compound  symmetry  case  method  remark  total spin population on the Sb atoms [electrons]  total spin population on the Se atoms [electrons]  total spin population on the Si atoms [electrons]
diamond cubic elemental silicon  Fd-3m, no. 227  Se–Sb complex (Se_Si–Sb_Si), charge state 0, total spin 1/2, approximate point group C3v  DD-PBE0 on HSE06 geometries  probably depends on the cell's size  0.01  0.03  0.96